With DFT (r2SCAN), we obtain for W in Im-3m ((111) equi-biaxial tensile straining with free Poisson relaxation perpendicular to the plane) (remark: past the first instability in r2SCAN) a volume strain εV at 12% in-plane biaxial strain of 18.1 %, a volume strain εV at 14% in-plane biaxial strain of 21.6 %, a volume strain εV at 16% in-plane biaxial strain of 25.1 %, a volume strain εV at 18% in-plane biaxial strain of 28.6 %, a volume strain εV at 20% in-plane biaxial strain of 32.1 % and a volume strain εV at 22% in-plane biaxial strain of 35.6 %.

With DFT (r2SCAN), we obtain for an ordered alloy formed by replacing 1 out of every 8 N atoms with As in AlN (aluminum nitride) in P6_3mc (WZ structure, P3m1 Al8N7As cell, charge state q = 0, (10-10)[-12-10] shear loading, other σij = 0) a ΔV/V0 at shear strain γ = 17.5% of -1.3 %, a ΔV/V0 at shear strain γ = 19.2% of -1.6 %, a ΔV/V0 at shear strain γ = 21% of -2.0 %, a ΔV/V0 at shear strain γ = 24.5% of -2.5 % and a ΔV/V0 at shear strain γ = 28% of -2.8 %.

Calculations on InP (indium phosphide) in F-43m (strained along the (111) plane normal, no lateral cell relaxation) with DFT (r2SCAN) yield a volume strain εV in tension at ε = 18% of 18.0 %.

Calculations on an ordered alloy formed by replacing 1 out of every 32 Si atoms with As in Si in Fd-3m (Si31As (I-43m), uncharged cell, stretched in the [111] direction with all other strains free to relax) with DFT (r2SCAN) (remark: run without spin, though a magnetic state lies lower at the highest stress) yield a volume strain εV in tension at ε = 15% of 11.2 %, a volume strain εV in tension at ε = 17.5% of 13.4 %, a volume strain εV in tension at ε = 18.2% of 14.0 %, a volume strain εV in tension at ε = 18.8% of 14.6 %, a volume strain εV in tension at ε = 19.4% of 15.1 % and a volume strain εV in tension at ε = 20% of 15.7 %.

With DFT (r2SCAN), we obtain for CoSi2 (cobalt silicide) in Fm-3m (CaF2 prototype, tensile axis ∥ [110], all other σij = 0) (remark: past the first instability in r2SCAN) a volume strain εV in tension at ε = 15% of 8.9 %, a volume strain εV in tension at ε = 16.2% of 9.7 %, a volume strain εV in tension at ε = 16.9% of 10.1 %, a volume strain εV in tension at ε = 17.2% of 10.2 % and a volume strain εV in tension at ε = 17.5% of 8.1 %.

With DFT (r2SCAN), we obtain for an ordered alloy formed by replacing 1 out of every 2 Ga atoms with Al in GaN (gallium nitride) in P6_3mc (wurtzite-derived GaAlN2 cell in P3m1, no net charge, (0001) planes fully occupied by aluminum, shear loading along [-12-10] on (10-10), relaxed so that only the applied shear stress remains) a ΔV/V0 at shear strain γ = 1.4% of 0.0 %, a ΔV/V0 at shear strain γ = 3.5% of 0.0 %, a ΔV/V0 at shear strain γ = 7% of -0.1 %, a ΔV/V0 at shear strain γ = 10.5% of -0.3 %, a ΔV/V0 at shear strain γ = 14% of -0.6 % and a ΔV/V0 at shear strain γ = 17.5% of -1.0 %.

Calculations on C in Fd-3m (under (001)[100] shear, all other stress components relaxed) with DFT (r2SCAN) yield a ΔV/V0 at shear strain γ = 1.4% of 0.0 %, a ΔV/V0 at shear strain γ = 3.5% of 0.1 %, a ΔV/V0 at shear strain γ = 7% of 0.4 %, a ΔV/V0 at shear strain γ = 10.5% of 1.0 %, a ΔV/V0 at shear strain γ = 14% of 1.8 % and a ΔV/V0 at shear strain γ = 17.5% of 2.8 %.

Calculations on WSi2 (tungsten silicide) in I4/mmm (C11b, (100) biaxial tension, in-plane ε1 = ε2, out-of-plane σ3 = 0) with DFT (r2SCAN) (remark: past the first instability in r2SCAN) yield a volume strain εV at 10% in-plane biaxial strain of 15.1 %, a volume strain εV at 11.4% in-plane biaxial strain of 16.9 %, a volume strain εV at 12% in-plane biaxial strain of 17.5 %, a volume strain εV at 13% in-plane biaxial strain of 18.3 % and a volume strain εV at 14% in-plane biaxial strain of 17.4 %.

With DFT (r2SCAN), we obtain for NbN (niobium nitride) in Fm-3m (under (110)[1-10] shear, all other stress components relaxed) (remark: in r2SCAN the structure is unstable, or nearly so, even before it's strained) a ΔV/V0 at shear strain γ = 21% of 6.1 %.

With DFT (r2SCAN), we obtain for GaAs (gallium arsenide) in F-43m ([111] tensile deformation with full transverse and shear relaxation) a volume strain εV in tension at ε = 15% of 11.9 % and a volume strain εV in tension at ε = 17.5% of 14.4 %.

Calculations on SiO2 in P3_121 (α-quartz phase, (0001) biaxial tension with equal in-plane strains, zero out-of-plane normal stress) with DFT (r2SCAN) yield a volume strain εV at 6.2% in-plane biaxial strain of 11.0 %, a volume strain εV at 6.5% in-plane biaxial strain of 11.2 %, a volume strain εV at 7% in-plane biaxial strain of 11.4 %, a volume strain εV at 8% in-plane biaxial strain of 12.0 %, a volume strain εV at 10% in-plane biaxial strain of 13.0 % and a volume strain εV at 12% in-plane biaxial strain of 13.6 %.

With DFT (r2SCAN), we obtain for Al in Fm-3m ([100] tensile deformation with full transverse and shear relaxation) a volume strain εV in tension at ε = 15% of 8.2 % and a volume strain εV in tension at ε = 17.5% of 9.8 %.

Calculations on NiAl in Pm-3m (in compression along [111], other stresses relaxed) with DFT (r2SCAN) yield a ΔV/V0 at a compressive strain of 0.8% of -0.5 %, a ΔV/V0 at a compressive strain of 2% of -1.2 %, a ΔV/V0 at a compressive strain of 4% of -2.5 %, a ΔV/V0 at a compressive strain of 6% of -3.7 %, a ΔV/V0 at a compressive strain of 8% of -5.0 % and a ΔV/V0 at a compressive strain of 10% of -6.3 %.

Calculations on MoSi2 (molybdenum silicide) in I4/mmm (C11b-type structure, fully relaxed shear deformation in the (013)[100] system) with DFT (r2SCAN) yield a ΔV/V0 at shear strain γ = 1.4% of 0.0 %, a ΔV/V0 at shear strain γ = 3.5% of 0.1 %, a ΔV/V0 at shear strain γ = 7% of 0.4 %, a ΔV/V0 at shear strain γ = 10.5% of 0.9 %, a ΔV/V0 at shear strain γ = 14% of 1.7 % and a ΔV/V0 at shear strain γ = 17.5% of 2.6 %.

With DFT (r2SCAN), we obtain for ZnO in P63mc (wurtzite structure, in shear on (10-11) along [-12-10], other stresses relaxed) a ΔV/V0 at shear strain γ = 1.4% of 0.0 %, a ΔV/V0 at shear strain γ = 3.5% of -0.1 %, a ΔV/V0 at shear strain γ = 7% of -0.3 %, a ΔV/V0 at shear strain γ = 10.5% of -0.6 %, a ΔV/V0 at shear strain γ = 14% of -1.1 % and a ΔV/V0 at shear strain γ = 17.5% of -1.8 %.

With DFT (r2SCAN), we obtain for HfO2 (hafnium oxide) in P2_1/c (baddeleyite phase, a < b < c, β = 100°, uniaxial compression along [001], all other stress components relaxed) (remark: past the first instability in r2SCAN) a ΔV/V0 at a compressive strain of 20% of -13.6 %, a ΔV/V0 at a compressive strain of 22% of -14.8 %, a ΔV/V0 at a compressive strain of 24% of -15.8 %, a ΔV/V0 at a compressive strain of 25% of -15.9 % and a ΔV/V0 at a compressive strain of 25.5% of -15.8 %.

With DFT (r2SCAN), we obtain for SiC in P63mc (4H polytype, in shear on (11-22) along [11-2-3], other stresses relaxed) a ΔV/V0 at shear strain γ = 35% of -10.6 %.

Calculations on CaF2 (calcium fluoride) in Fm-3m (fluorite structure, (111)[11-2] shear, other stress components relaxed) with DFT (r2SCAN) yield a ΔV/V0 at shear strain γ = 1.4% of 0.0 %, a ΔV/V0 at shear strain γ = 3.5% of 0.0 %, a ΔV/V0 at shear strain γ = 7% of 0.2 %, a ΔV/V0 at shear strain γ = 10.5% of 0.4 % and a ΔV/V0 at shear strain γ = 14% of 0.8 %.

With DFT (r2SCAN), we obtain for NiSi (nickel silicide) in Pnma (MnP-type, b < a < c, (010)[001] shear, all other stress components relaxed) a ΔV/V0 at shear strain γ = 1.4% of 0.0 %, a ΔV/V0 at shear strain γ = 3.5% of 0.1 %, a ΔV/V0 at shear strain γ = 7% of 0.3 %, a ΔV/V0 at shear strain γ = 8.8% of 0.6 %, a ΔV/V0 at shear strain γ = 10.5% of 0.9 % and a ΔV/V0 at shear strain γ = 11.2% of 1.1 %.

With DFT (r2SCAN), we obtain for Al3Sc in Pm-3m (L12 structure, in tension along [111], other stresses relaxed) a volume strain εV in tension at ε = 15% of 12.0 %, a volume strain εV in tension at ε = 17.5% of 14.0 %, a volume strain εV in tension at ε = 20% of 16.2 %, a volume strain εV in tension at ε = 22.5% of 18.3 % and a volume strain εV in tension at ε = 25% of 20.6 %.

With DFT (r2SCAN), we obtain for BAs in F-43m (in shear on (111) along [11-2], other stresses relaxed) a ΔV/V0 at shear strain γ = 21% of -0.2 %, a ΔV/V0 at shear strain γ = 24.5% of -0.4 %, a ΔV/V0 at shear strain γ = 28% of -0.7 %, a ΔV/V0 at shear strain γ = 31.5% of -0.9 %, a ΔV/V0 at shear strain γ = 35% of -1.3 % and a ΔV/V0 at shear strain γ = 38.5% of -1.5 %.

With DFT (r2SCAN), we obtain for Ta in Im-3m (under a constant hydrostatic pressure of 4 GPa, in tension along [100], other stresses relaxed, stress and strain counted from the hydrostatic state) a volume strain εV in tension at ε = 1% of 0.2 %, a volume strain εV in tension at ε = 2.5% of 0.6 %, a volume strain εV in tension at ε = 5% of 1.4 %, a volume strain εV in tension at ε = 7.5% of 2.0 %, a volume strain εV in tension at ε = 10% of 2.7 % and a volume strain εV in tension at ε = 12.5% of 3.3 %.

Calculations on WC in P-6m2 (WC-type structure, in shear on (10-10) along [-12-10], other stresses relaxed) with DFT (r2SCAN) yield a ΔV/V0 at shear strain γ = 21% of 1.3 %, a ΔV/V0 at shear strain γ = 24.5% of 1.6 %, a ΔV/V0 at shear strain γ = 28% of 1.8 % and a ΔV/V0 at shear strain γ = 31.5% of 1.8 %.

Calculations on BN in F-43m (in tension along [100], other stresses relaxed) with DFT (r2SCAN) (remark: past the first instability in r2SCAN) yield a volume strain εV in tension at ε = 27.5% of 25.7 %, a volume strain εV in tension at ε = 30% of 28.8 %, a volume strain εV in tension at ε = 32.5% of 32.0 %, a volume strain εV in tension at ε = 35% of 35.3 %, a volume strain εV in tension at ε = 37.5% of 38.8 % and a volume strain εV in tension at ε = 40% of 42.4 %.

With DFT (r2SCAN), we obtain for Cu in Fm-3m ([111] tensile deformation with full transverse and shear relaxation) a volume strain εV in tension at ε = 1% of 0.5 %, a volume strain εV in tension at ε = 2.5% of 1.3 %, a volume strain εV in tension at ε = 5% of 2.7 %, a volume strain εV in tension at ε = 7.5% of 4.3 % and a volume strain εV in tension at ε = 10% of 6.0 %.

Calculations on RuAl in Pm-3m (in compression along [111], other stresses relaxed) with DFT (r2SCAN) (remark: past the first instability in r2SCAN) yield a ΔV/V0 at a compressive strain of 24% of -12.1 %, a ΔV/V0 at a compressive strain of 26% of -13.1 %, a ΔV/V0 at a compressive strain of 28% of -14.3 % and a ΔV/V0 at a compressive strain of 30% of -15.5 %.

With DFT (r2SCAN), we obtain for Ti in P6_3/mmc ([0001] tensile deformation with full transverse and shear relaxation) (remark: in r2SCAN the structure is unstable, or nearly so, even before it's strained) a volume strain εV in tension at ε = 45% of 22.7 %, a volume strain εV in tension at ε = 47.5% of 24.4 % and a volume strain εV in tension at ε = 50% of 26.5 %.

Calculations on MoS2 in P63/mmc (2H polytype, in tension along [2-1-10], other stresses relaxed) with r2SCAN+rVV10 (remark: the structure may change to another form before the highest stress) yield a volume strain εV in tension at ε = 15.3% of 6.0 %, a volume strain εV in tension at ε = 15.6% of 4.9 %, a volume strain εV in tension at ε = 15.9% of 4.4 %, a volume strain εV in tension at ε = 16.2% of 4.8 %, a volume strain εV in tension at ε = 16.9% of 5.1 % and a volume strain εV in tension at ε = 17.5% of 4.6 %.

Calculations on Ru in P6_3/mmc (uniaxial tension along [2-1-10] superimposed on a constant hydrostatic pressure of 4 GPa, other stress components relaxed, stress and strain relative to the hydrostatic state) with DFT (r2SCAN) yield a volume strain εV in tension at ε = 1% of 0.5 %, a volume strain εV in tension at ε = 2.5% of 1.3 %, a volume strain εV in tension at ε = 5% of 2.6 %, a volume strain εV in tension at ε = 7.5% of 3.7 %, a volume strain εV in tension at ε = 10% of 4.7 % and a volume strain εV in tension at ε = 12.5% of 5.4 %.

Calculations on an ordered alloy with Ti on 1 of 16 Ge sites in Ge in Fd-3m (neutral Ge15Ti cell of symmetry F-43m, in tension along [111], other stresses relaxed) with DFT (r2SCAN) yield a volume strain εV in tension at ε = 15% of 9.3 %, a volume strain εV in tension at ε = 17.5% of 10.6 %, a volume strain εV in tension at ε = 18.6% of 11.2 % and a volume strain εV in tension at ε = 20% of 12.0 %.

Calculations on TiN in Fm-3m (in shear on (001) along [100], other stresses relaxed) with DFT (r2SCAN) yield a ΔV/V0 at shear strain γ = 21% of 0.6 %, a ΔV/V0 at shear strain γ = 24.5% of 1.1 %, a ΔV/V0 at shear strain γ = 28% of 2.1 %, a ΔV/V0 at shear strain γ = 31.5% of 3.8 % and a ΔV/V0 at shear strain γ = 35% of 6.3 %.

With DFT (r2SCAN), we obtain for TiSi2 (titanium silicide) in Fddd (C54 structure, axes b < a < c, in compression along [001], other stresses relaxed) a ΔV/V0 at a compressive strain of 0.8% of -0.6 %, a ΔV/V0 at a compressive strain of 2% of -1.4 %, a ΔV/V0 at a compressive strain of 4% of -2.7 %, a ΔV/V0 at a compressive strain of 6% of -3.8 %, a ΔV/V0 at a compressive strain of 8% of -4.7 % and a ΔV/V0 at a compressive strain of 10% of -5.4 %.